one platinum atom incorporated on the tantalum sublattice of Al3Ta at 1.3 Å below the aluminum-terminated (110) face | rev-vdW-DF2 | Δz of Pt from the topmost clean-surface atoms (positive outward) -1.44 Å | off-site displacement of Pt 0.18 Å | Pt–Al nearest-neighbour distance 2.51 Å | QTAIM charge of Pt -2.54 e | greatest distance moved by a host atom 0.18 Å
densified amorphous SiO2, one NO molecule, at one cell's bottleneck, in a ring of 8 Si and 8 O atoms, centred 1.68 Å from the nearest atom of the undisturbed glass, closest contact N to O 2.36 Å | rev-vdW-DF2 on r2SCAN+rVV10 geometries (remark: not checked against measurements; the glass is a bond-switching model; the search can miss sites where the gas takes an electron or reacts; a lower path may be missing) | energy barrier for permeation from the gas phase to the highest saddle point on the most favourable path through the glass 1.66 eV | activation energy for diffusion, from the most stable site to the top of the easiest path through the glass 1.86 eV
MnP-type rhodium monoarsenide, r2SCAN-relaxed structure, b < a < c | PBEsol + Boltzmann transport with a constant mean free path (remark: the same calculation in r2SCAN missed its lab check; the mean Hall coefficient's sign depends on the scattering that is assumed) | ordinary RH (B ∥ a, B → 0, 295 K) -2.31 ×10⁻¹⁰ m³/C | normal Hall coefficient at 295 K (low field along b, negative for n-type conduction) -1.28 ×10⁻¹⁰ m³/C | RH (ordinary, B → 0, B ∥ c, T = 295 K, negative if electron-like) -4.53 ×10⁻¹⁰ m³/C | directionally averaged low-field Hall coefficient R0 at T = 295 K -2.71 ×10⁻¹⁰ m³/C
hydroxylated bixbyite In2O3(111), with 3.4 bridging OH per nm², reaction O-H* + ZnMe2 → O-ZnMe* + CH4 (first ligand exchange), 1.78 nm² cell | r2SCAN+rVV10 (remark: not checked against measurements) | adsorption energy before reaction, E(adsorbed) − E(separated) -1.06 eV | reaction energy from separated reactants to separated products -0.79 eV | reaction energy ΔE, separated reactants → separated products, at the most favorable site found -1.44 eV | energy of reaction from isolated reactants to adsorbed products, before any product desorbs -1.08 eV | desorption energy E_des (gaseous product) 0.28 eV
gas-phase dissociative ionization e⁻ + AlH2Me → AlHMe⁺ + H + 2 e⁻ | PBE0-D3(BJ)//ωB97X-D3(BJ) (remark: not checked against measurements) | 0 K thermochemical threshold energy 10.07 eV
adsorbate-free Cu (111) facet, Ta atom (bonded to 5 Cl, and to 2 Cu of the surface) of intact adsorbed TaCl5, surface concentration Γ = 1.14 nm⁻² | r2SCAN+rVV10 | min. Ta-Cl bond distance 2.33 Å | distance from Ta to its farthest bonded Cl neighbor 2.45 Å | shortest Ta(adsorbate)–Cu(surface) bond length 2.55 Å | maximum Ta–Cu bond distance to the substrate 2.97 Å | height above the topmost non-hydrogen atom of the adsorbate-free surface 2.3 Å
tetragonal (P42/nmc) ZrO2 with Mg on 3.12% of the cation sites and compensating vacancies on 1.56% of the O sites, clamped to the polar phase's (111) plane at +3% biaxial strain, in its own lowest orientation, one quasi-random Zr31MgO63 cell | LDA (remark: the same calculation in r2SCAN+rVV10 missed its lab check; the polar phase is strongly distorted; the tetragonal cell is distorted, and is tetragonal only on average) | relative energy (polar Pca2_1 film = 0) -15.2 meV per formula unit
Mo(110) with an adatom, reaction Mo* + 3 Hhfac(g) → Mo(hfac)3(g) + 1.5 H2(g) at the added Mo atom (originally bonded to 4 Mo), simulation cell with a 1.75 nm² cross-section parallel to the surface | rev-vdW-DF2//r2SCAN+rVV10 (remark: not checked against measurements) | overall reaction energy, normalized per atom removed -1.69 eV
gas-phase reaction NbCl5(PH3) → NbCl5 + PH3 | a collision-limit estimate on r2SCAN-D4//PBE0-D3(BJ) (remark: not checked against measurements; at the collision or kT/h limit) | log10 of an upper bound on the high-pressure rate constant in s⁻¹ at 400 °C 13.1
gas-phase reaction MoCl2(NH2)3 → MoCl(NH2)3 + Cl | ωB97M-V//PBE0-D3(BJ) in PySCF (remark: a ground state's spin is unsure) | bond-breaking enthalpy at 298 K 318.1 kJ/mol
Si(111), with one H on each top Si atom, etch step (*Si)GeI3 + H(g) → *Si• + GeHI3(g) (H• breaking the last Ge-Si back bond, from the Ge side), 1.15 nm² cell | transition-state theory on RPBE//r2SCAN+rVV10 (remark: r2SCAN+rVV10 missed its lab check on barriers; semilocal DFT tends to lower or remove radicals' barriers) | log10 of the reaction rate per free site (s⁻¹) from the gas at 1 Torr and 25 °C 0.3 | log10 of the reaction rate per free site (s⁻¹) from the gas at 1 Torr and 250 °C 2.5 | log10 of the reaction rate per free site (s⁻¹) from the gas at 1 Torr and 600 °C 3.6
bare (0001) face of ruthenium, reaction Hthd → thd* + H* (by O-H scission; Hthd = 2,2,6,6-tetramethyl-3,5-heptanedione (enol)), lateral cell area 1.57 nm², under 10 Pa of gas | transition-state theory on optB88-vdW//r2SCAN+rVV10 (remark: r2SCAN+rVV10 missed its lab check on sticking probabilities; with estimated vibrations) | base-10 logarithm of the per-site net rate in s⁻¹ at 150 °C, assuming no competing reactions 4.3 | base-10 logarithm of the per-site net rate in s⁻¹ at 250 °C, assuming no competing reactions 4.2 | base-10 logarithm of the per-site net rate in s⁻¹ at 350 °C, assuming no competing reactions 4.2 | base-10 logarithm of the per-site net rate in s⁻¹ at 450 °C, assuming no competing reactions 4.2